Calculated properties

[ωB97M-V/SMD//B3LYP-D4] the aqueous cleavage of the Sn-O bond of Sn(OH)3-OIn(OH)2(H2O) (a cluster model of an oxide of In, Ga, Zn or Sn, such as IGZO or ITO) by OH⁻, 3 further explicit waters, etchant at 1 mol/L, hydrolysis (remark: this method missed its lab check; the change with temperature is unreliable; the metal has fewer neighbors than in many solids, so may react far more easily than its film; the metal may hold too few waters; ωB97M-V's barriers on metals are below measured ones; forms with a further bridge, which can be much lower, were left out): Gibbs free energy barrier at 80 °C (largest rise from the reactants or any preceding minimum) = 52.8 kJ/mol, log10 k (Eyring, per bond, k in s⁻¹, 80 °C, 1 M etchant) = 5.1
[ωB97M-V/SMD//B3LYP-D4] the aqueous cleavage of the Ti-O bond of Ti(OH)F2-OTi(OH)3 (a cluster model of TiO2) by HF, 3 further explicit waters, etchant at 1 mol/L, a path on which the metal first binds the new group (remark: this method missed its lab check; the change with temperature is unreliable; rough, as its top isn't a saddle; the metal has fewer neighbors than in many solids, so may react far more easily than its film; the metal may hold too few waters; ωB97M-V's barriers on metals are below measured ones; forms with a further bridge, which can be much lower, were left out): Gibbs free energy barrier at 80 °C (largest rise from the reactants or any preceding minimum) = 59.9 kJ/mol, log10 k (Eyring, per bond, k in s⁻¹, 80 °C, 1 M etchant) = 4.0